First-principles data

| Crystal | Case | Theory | Remark | E_mean over all O sites − E_min (lowest found), charge state +1 [eV] | Energy standard deviation across all O sites, charge +1 [eV] |
|---|---|---|---|---|---|
| interstitial H in amorphous In-Hf oxide (In:Hf = 5:1) | 155-atom sample no. 3 | r²SCAN | a learned potential made the glass; not checked against measurements | 0.72 | 0.33 |